Computed values

## amorphous quaternary In-Ga-Zn-O oxide, In:Ga:Zn = 2:1:2 by atom count
r2SCAN meta-GGA results
remark: a learned potential made the glass; sensitive to soft modes
ionic part of the static dielectric constant: 9.5

## amorphous quaternary Al-Sn-Zn-O oxide, Al:Sn:Zn = 1:2:4 by atom count
r2SCAN meta-GGA results
remark: a learned potential made the glass; not checked against measurements; sensitive to soft modes
ionic part of the static dielectric constant: 8.9

## amorphous In-Ga-Zn oxide (In:Ga:Zn = 1:1:2)
r2SCAN meta-GGA results
remark: a learned potential made the glass; sensitive to soft modes
ionic part of the static dielectric constant: 8.0